Calculated properties

Compound; Space group; System; Functional; Work function φ [eV]; experiment
CdAu2Cs2(001) slab; Immm; -; r²SCAN+rVV10; 1.75; -
Th5Pb3O4(118) slab; P4/mmm; -; r²SCAN; 3.01; -
Ge7Se(010) slab; Cmcm; -; r²SCAN; 5.12; -
SbTe(221) slab; Fm-3m; -; r²SCAN+rVV10; 4.44; -
HgAg2(100) slab; Immm; -; r²SCAN; 4.26; -
Al3YGe3(11-26) slab; R-3; -; r²SCAN; 3.53; -
NbMoSi4; P4/mmm; (110) surface; r²SCAN; 4.02; -
Ir2OsTi(221) slab; P4/mmm; -; r²SCAN; 4.68; -
WTe(12-30) slab; P63/m; -; r²SCAN+rVV10; 5.02; -
Sc6Sb2TeI6(0001) slab; P-3m1; -; r²SCAN; 3.80; -
AuAg3Mg4Sb4(111) slab; I-4c2; -; r²SCAN+rVV10; 4.55; -
SnCuTi(11-20) slab; P63mc; -; r²SCAN+rVV10; 4.48; -
Nb2Ti(210) slab; P21/m; -; r²SCAN+rVV10; 4.24; -
titanium carbosilicide(10-10) slab; P63/mmc; -; r²SCAN; 4.01; Ti3SiC2 (P63/mmc): work function 5.07 eV
ScZrTc4; P63mc; (11-20) surface; r²SCAN; 4.15; -
Ti2MgN3(001) slab; Immm; -; r²SCAN; 2.78; -